We ran r2SCAN+rVV10 on Ca/Ti co-substituted wurtzite AlN with cation-site fractions of 16.7% Ca and 16.7% Ti ((0001) thin film under +3% biaxial strain, one quasirandom Al32Ca8Ti8N48 supercell) (remark: not checked against measurements) and found that its cell length a is 3.347 Å and its lattice constant c is 4.945 Å.
We ran r2SCAN+rVV10 on (Sc, F)-codoped ZrO2 in the antipolar Pbca structure (12.5% cation and 6.25% anion substitution, respectively) (σ = 0, single SQS configuration, Zr28Sc4O60F4) and found that its effective coordination number of fluorine is 2.9 and its average length of bonds to F is 2.220 Å.
We ran HSE06 on a Si atom (bonded to 1 H at 1.60 Å and 3 Si at 2.34 to 2.35 Å; bonded to the added H; 8.8 Å into the Si from the interface) at interstitial H (charge +1; 8.0 Å into the Si from the interface) in a stack of Si4O5N2-covered Si(001) (remark: one small model of the interface) and found that its ground-state Si partial charge from intrinsic atomic orbitals is 0.22 e.
When bis(acetylacetonato)dioxomolybdenum adsorbed on a full inhibitor layer of butanethiol (bound by BuSH → C4H9S* + ½ H2; 5.9 per nm²) on bare Mo(110) surface (1.54 nm² periodic slab model) is calculated with transition-state theory on r2SCAN+rVV10 (remark: not checked against measurements; with estimated vibrations), the Ea(molecular desorption, 250 °C) in the Arrhenius rate law is 0.70 eV, the lg(A/s⁻¹) for desorption of the undissociated molecule, T = 250 °C is 18.6, the log10[k_des,mol (s⁻¹)] at 150 °C is 10.2, the log10[k_des,mol (s⁻¹)] at 250 °C is 11.8 and the log10[k_des,mol (s⁻¹)] at 350 °C is 12.9.
We ran r2SCAN+rVV10//rev-vdW-DF2 on the reaction CCCO* → C2* + CO* on Ru(10-15) (remark: the same calculation in rev-vdW-DF2 missed its lab check) and found that its forward barrier Ea,fwd, referenced to the adsorbed reactant is 0.22 eV.
When a free-standing (110)-cut membrane of rutile-structured GeO2 (P42/mnm) comprising 4 cationic layers (uncapped, lattice free to relax in plane, pre-relaxation areas) is calculated with one-shot HSE06 on r2SCAN+rVV10 orbitals and geometries (remark: this method missed its lab check; the k-mesh can miss a band edge), the ionization energy from the bulk VBM averaged over both surfaces is 9.48 eV.
When a pair made of a hydrogen interstitial and lanthanum-site aluminum in A-lanthanum oxide (ground-state structure at each charge state q) is calculated with HSE06 (remark: not checked against measurements), the transition level (-1/+1) above Ev is 3.60 eV, the rate of change with pressure of ET − EV for the (+1/-1) level is 2 meV/GPa and the d(EC − ET)/dp, +1/-1 level is 3 meV/GPa.
We ran r2SCAN on an In atom (bonded to 6 O; 3.55 Å from the defect) at interstitial H (charge -1; as H on metal; nearest metals In at 1.8 Å, In at 1.8 Å, In at 3.2 Å, In at 3.3 Å and In at 3.5 Å) in amorphous phase of In-Ga-Zn-O with 10:1:1 cation stoichiometry (remark: not checked against measurements; a learned potential made the glass; usually not the lowest form at this charge; includes a lasting rearrangement of the glass; without the cell's charged background, about 0.2 eV higher per unit of positive charge; with the core hole its sign may differ) and found that its initial-state In 1s core-level binding energy shift relative to the In average in the defect-free film is -0.07 eV and its In 1s binding energy shift without final-state effects, relative to the same atom in the absence of the defect is -0.35 eV.
We ran r2SCAN+rVV10 on the band of the rock of NH2 bonded to Si (mixed with the bend of OH bonded to Si; the lower in wavenumber of 2 such; one mode per cell) on amorphous Si2N2O with surface NH2 (1.7 nm⁻²), OH (3.4 nm⁻²) and NH (3.4 nm⁻²) (slab model with a cell area of 1.2 nm²) (remark: not checked against measurements; one small patch, and a learned potential made the glass) and found that its IR intensity per cell with the field normal to the surface is 15 km/mol.
When the dissociation of adsorbed Al(CH3CH(CH3)O)(CH3) into adsorbed Al(CH3CH(CH3)O) and CH3 on Al-terminated Al3Ti(110) is calculated with optB88-vdW//rev-vdW-DF2 (remark: the same calculation in rev-vdW-DF2 missed its lab check; the top lies below the separated reactants or products), the forward barrier Ea,fwd, referenced to the adsorbed reactant is 0.95 eV.
We ran HSE06 on r2SCAN geometries on an In atom (with a share of the trapped electrons; neighbours O at 2.17, 2.20, 2.21, 2.21 and 2.37 Å; nearest metal In at 2.87 Å; 4.89 Å from the defect) at interstitial H (charge -1; as a hydroxyl; nearest metals Zn at 2.5 Å, Zn at 2.6 Å, Zn at 2.7 Å, In at 2.8 Å and Zn at 3.0 Å) in amorphous indium zinc oxide with an atomic In:Zn ratio of 1:1 (remark: such values missed their lab check, which had only other elements; a learned potential made the glass; it may ionize in a larger cell; metals trap two of the electrons, and in HSE06 such forms are almost never as stable as charge +1; includes a lasting rearrangement of the glass) and found that its ¹¹⁵In C_Q is 193 MHz and its quadrupolar asymmetry parameter ηQ is 0.25.
When PH3 on amorphous Al2O3 with 7.2 OH/nm² (intact molecule, surface coverage 0.90 nm^-2) is calculated with r2SCAN+rVV10 (remark: one small patch, and a learned potential made the glass; the surface is metastable, as it has a lower form), the Q_Bader(adsorbate), net is 0.04 e and the change in vacuum level on adsorption is -0.50 eV.
We ran r2SCAN+rVV10 on the (001) surface of non-polar orthorhombic (Pbcn) ZrO2 (with water at a chemical potential of -1.5 eV from a free molecule's energy at 0 K, lowest termination found) (remark: this method missed its lab check; the Pbcn crystal isn't quite a minimum) and found that its surface energy is 1.49 J/m².
When a free-standing (101) film of 6 cation layers cut from rutile (P42/mnm) TiO2 (in-plane lattice relaxed, with areas as cut, bare) is calculated with PBEsol on r2SCAN+rVV10 geometries (remark: not checked against measurements; these methods wrongly put other TiO2 phases below rutile), the relative energy with respect to the bulk rutile phase (P42/mnm) is 293.2 meV per cation.
When TaSi2 in P6222 (0.2 at.% excess Ta) is calculated with PBEsol + dilute-defect thermodynamics (remark: the same calculation in r2SCAN missed its lab check on diffusion in compounds), the effective activation energy for Si-vacancy-mediated diffusion in the basal plane at 300 °C (formation + migration) is 1.63 eV, the Arrhenius activation energy of D⊥c for the Ta antisite-vacancy pair at 300 °C, including defect formation and migration is 2.29 eV and the effective activation energy for Si interstitial-mediated diffusion in the basal plane at 300 °C (formation + migration) is 5.67 eV.
We ran PBEsol on the band of the bend of SiH bonded to four Si (2 modes per cell) at the reacting site after the step SiH3CH3(g) → SiH2CH3* + H* (at an adatom and the nearest rest atom (bare Si and bare Si)) on clean Si(111)-2×2 with adatoms (slab model with a cell area of 1.5 nm²) (remark: not checked against measurements; the product may have lower forms) and found that its IR intensity per cell with the field normal to the surface is 0.0 km/mol.
When the reaction Nb(N(CH3)2)2* → Nb(CH3NCH2)(N(CH3)2)* + H* on Si-terminated NbSi2(10-12) is calculated with r2SCAN+rVV10//rev-vdW-DF2 (remark: the same calculation in rev-vdW-DF2 missed its lab check), the forward barrier Ea,fwd, referenced to the adsorbed reactant is 1.19 eV.
We ran ωB97M-V//ωB97X-D3(BJ) on the gas-phase dissociation V(O)Me3 → V(O)Me2 + CH3 (remark: not checked against measurements) and found that its bond cleavage energy at 0 K is 2.33 eV.
We ran r2SCAN ΔSCF on r2SCAN+rVV10 geometries on a surface Si atom (bonded to 4 Ni and Si, and to O of the adsorbate; 0.1 Å above the adsorbate-free surface's top heavy atom) beside intact adsorbed SiMe3(OMe) on pristine NiSi(010) in the Pnma setting with b as the smallest lattice parameter (0.89 nm⁻² coverage) (remark: its lab check passed, but had no case like this; the thin slab distorts; the surface is metastable, as it has a lower form) and found that its BE(Si 2p3/2) relative to the Fermi edge with single-line experimental calibration is 100.11 eV, its XPS chemical shift of Si 2p3/2 from the substrate component is 0.55 eV, its initial-state term of ΔEB(Si 2p3/2) relative to the substrate line is 0.47 eV and its final-state component of the Si 2p3/2 CLS (referenced to the substrate line) is 0.08 eV.
We ran r2SCAN-D4//PBE0-D3(BJ) on the gas-phase reaction SbH2Me → SbH2 + Me and found that its bond dissociation energy at 298 K (as an enthalpy) is 217.9 kJ/mol.
We ran rev-vdW-DF2 on the reaction RuCl3* → RuCl2* + Cl* on Ru/Si-terminated CsCl-type RuSi(110) (remark: this method puts whole depositions too far uphill) and found that its ΔE of reaction with adsorbates at infinite separation is -0.17 eV.
We ran CCSD(T)//PBE0-D3(BJ) on the gas-phase reaction AlEtCl2 → AlHCl2 + C2H4 (remark: not checked against measurements) and found that its ΔH_298K for the reaction is 123.7 kJ/mol.
When crystalline InGaZnO4 (R3m) containing 7.7×10²⁰ cm⁻³ of substitutional Sb on 6.25% of the Zn positions (Ga and Zn on separate crystal planes, periodically arranged neutral dopants, cell fixed to the undoped r2SCAN one, site point group m, spin-orbit interaction omitted) is calculated with r2SCAN (remark: not checked against measurements), the band velocity at EF normalised to the undoped value after correction for band folding by the dopant array is 0.87, the unfolded-band spectral weight at kF is 88 %, the projection of the band onto Sb atoms at the Fermi surface is 2.4 % and the replaced-atom character of the undoped band at the Fermi surface is 0.5 %.
When an In atom (neighbours O at 2.19, 2.20, 2.21, 2.21, 2.23 and 2.29 Å; nearest metal Zn at 3.25 Å; 3.28 Å from the defect) at interstitial H (charge 0; as H on metal; nearest metals Zn at 1.8 Å, Zn at 1.9 Å, In at 2.0 Å, Zn at 2.4 Å and Ga at 3.2 Å) in amorphous phase of In-Ga-Zn-O with 2:1:1 cation stoichiometry is calculated with r2SCAN (remark: a learned potential made the glass; this method's Ga and In couplings were 30 to 70% too small in two measured radicals; the isotropic part lacks core polarization; this form is never the stable one in HSE06), the Fermi contact term for ¹¹⁵In is -36.7 MHz, the principal hyperfine parameter Aii of ¹¹⁵In (smallest in magnitude) is -36.1 MHz, the principal value of A(¹¹⁵In) with the second-largest magnitude is -36.6 MHz and the largest-magnitude principal value of the ¹¹⁵In hyperfine tensor is -37.5 MHz.
When an oxygen interstitial in rhodium silicide (RhSi) in Pnma (most stable configuration, O chemical potential from H2O (reactant) and H2 (product)) is calculated with PBEsol on rescaled r2SCAN geometries (remark: not checked against measurements), the dissolution energy neglecting zero-point vibrations is 2.90 eV and the impurity solution energy after r2SCAN zero-point correction is 2.69 eV.
When the gas-phase reaction [BCl2I]2 → 2 BCl2I is calculated with r2SCAN-D4//PBE0-D3(BJ) (remark: not checked against measurements; the dimer is a loose pair), the dissociation enthalpy at 298 K is 8.2 kJ/mol.
We ran ωB97X-D3(BJ) on gaseous TiCl4(OMe2)⁻ (doublet, anion of: tetrachloro(dimethyl ether)titanium) and found that its Hirshfeld partial charge on titanium is 0.25 e, its lowest Hirshfeld (stockholder) charge at any one chlorine centre is -0.35 e, its most positive Hirshfeld charge on a single Cl atom is -0.30 e, its Hirshfeld charge on the dimethyl ether ligand is 0.04 e, its unpaired spin population on titanium from Hirshfeld analysis is 0.90 and its lowest Hirshfeld atomic spin density among the Cl atoms is 0.00.
We ran r2SCAN on an In atom (bonded to 6 O; 3.07 Å from the defect) at interstitial H (charge -1; as H on metal; nearest metals Zn at 1.7 Å, Zn at 1.8 Å, In at 3.1 Å, In at 3.4 Å and Zn at 3.7 Å) in low-density a-InGaZnO4 (ρ = 5.24 g/cm³) (remark: such values missed their lab check, which had only other elements; a learned potential made the glass; the structure isn't a minimum in HSE06; usually not the lowest form at this charge; includes a lasting rearrangement of the glass) and found that its ¹¹⁵In C_Q is -150 MHz and its quadrupolar asymmetry parameter ηQ is 0.85.
When tetragonal (P4mm) BaTiO3(001) sandwiched between short-circuited Au(001) electrodes (17 cation planes thick, ending in TiO2, fcc Au strained to fit the film, abrupt single-domain model) is calculated with LDA on r2SCAN+rVV10 geometries (remark: the same calculation in HSE06 missed its lab check; sensitive to the k-mesh; carriers spilled into the film in r2SCAN+rVV10, so barriers and fields reflect a pinned band edge, not the interface), the conduction-band offset from the electrode Fermi level (P away from the interface) is -0.13 eV, the φBn at the interface where P points from the film into the electrode is -0.27 eV, the hole barrier height for polarization directed away from the interface is 1.88 eV and the p-type SBH (polarization into the interface) is 2.02 eV.
When the gas-phase dissociation SnH(NMe2)⁻ → SnH⁻ + NMe2 is calculated with ωB97M-V//ωB97X-D3(BJ) (remark: not checked against measurements), the D(0 K) is 2.16 eV.
We ran HSE06+D3(BJ)//r2SCAN+rVV10 on a single gold adatom on a bare MgO(100) surface (adsorbed without reacting with the surface) (remark: the same calculation in r2SCAN+rVV10 missed its lab check) and found that its energy released on adsorbing a free atom from vacuum (positive if exothermic) is 1.16 eV.
We ran r2SCAN+rVV10 on Si0.5Ge0.5(100)-(2×1), initially with one Cl on each dimer atom, in which 3.3 Cl per nm² have been swapped for F (in-plane supercell area: 1.23 nm2) (remark: one random arrangement of the alloy; this method missed its lab check on level shifts) and found that its vacuum-level shift ΔE_vac from the unmodified surface, with the slab-interior potential as reference is 0.30 eV.